Calculated properties

Compound; Symmetry; System; Method; Remark; Ionisation energy [eV]; experiment
orthorhombic barium metavanadate(001) slab; C222; -; r2SCAN; -; 5.56; -
monoclinic Cs₂PbTe₃(112̄) slab; C2/m; -; r²SCAN+rVV10; -; 4.20; -
trigonal Cs₃Bi₂Cl₆F₃(0001) slab; P3̄m1; -; r2SCAN; -; 6.49; -
rhombohedral AgAsO₃(112̄3) slab; R3̄; -; r2SCAN; -; 6.46; -
monoclinic Mg₃FeO₄(11̄3) slab; C2/m; -; r²SCAN+U+rVV10; -; 3.63; -
tetragonal HgCd₂Te₂Se(001) slab; I4̄m2; -; r²SCAN+rVV10; -; 5.33; -
BiSnO2Cl; Cmcm; (110) surface; r²SCAN+rVV10; -; 5.19; -
orthorhombic calcium metagermanate perovskite(120) slab; -; -; r2SCAN; -; 6.84; -
KGdPdO3; C2/m; (001) surface; r2SCAN; -; 2.33; -
MgCd2Te2S; Cmc21; (100) surface; r²SCAN+rVV10; -; 6.14; -
tetragonal Tl₂HgSnTe₄(110) slab; I4̄2m; -; r2SCAN; -; 4.57; -
orthorhombic K₂SnTe₃(110) slab; Cmce; -; r²SCAN+rVV10; -; 5.05; -
rhombohedral ErSiO(0001) slab; R3̄m; -; r2SCAN; 4f levels left out; 3.28; -
monoclinic aluminium tantalate(111̄) slab; P2/c; -; r2SCAN; -; 7.34; -
La8LuSc7O24; P-1; (201) surface; r2SCAN; -; 5.93; -
monoclinic GdHCl₂(100) slab; P2₁/m; -; r²SCAN+rVV10; -; 7.52; -
monoclinic InAl₂P₃(010) slab; Cc; -; r2SCAN; -; 5.75; -
Cu2ZnSnS4; I-42m; (001) surface; r²SCAN+rVV10; -; 5.01; Cu2ZnSnS4 (I-4): ionisation energy = 5.28 eV (single crystal, XPS)
Ba2CaSi4B2O14; I-42m; (101) surface; r2SCAN; -; 4.78; -
tetragonal ordered Sn₀.₂₅Ge₀.₅Si₀.₂₅(100) slab; I4̄2d; -; r²SCAN+rVV10; -; 5.06; -
tetragonal ordered Hg₀.₇₅Zn₀.₂₅Se(001) slab; I4̄2m; -; r²SCAN+rVV10; -; 5.53; -
tetragonal ZrSnO₄(001) slab; I4₁/a; -; r²SCAN+rVV10; -; 7.72; -
monoclinic SrCa₇V₈O₁₆(100) slab; C2; -; r2SCAN; -; 2.48; -
orthorhombic Ga₂AlN₃(100) slab; Cmc2₁; -; r2SCAN; -; 6.15; -
tetragonal ordered Hg₀.₂Cd₀.₈O(310) slab; I4/m; -; r2SCAN; -; 4.92; -
rhombohedral Ba₂HgO₃(101̄4) slab; R3̄m; -; r2SCAN; -; 3.94; -
chalcopyrite copper indium disulfide(110) slab; -; -; r2SCAN; -; 5.19; CuInS2 (I-42d): ionisation energy = 5.05 eV
rhombohedral AlGePo(0001) slab; R3̄m; -; r2SCAN; -; 4.68; -
Ca3GeO; Pnma; (001) surface; r2SCAN; -; 1.94; -
monoclinic SnGeS₃(100) slab; P2₁/c; -; r²SCAN+rVV10; -; 5.64; -
orthorhombic BaLaGaO₄(011) slab; P2₁2₁2₁; -; r2SCAN; -; 5.04; -
triclinic SmCuW₂O₈(100) slab; P1̄; -; r2SCAN; 4f levels left out; 5.01; -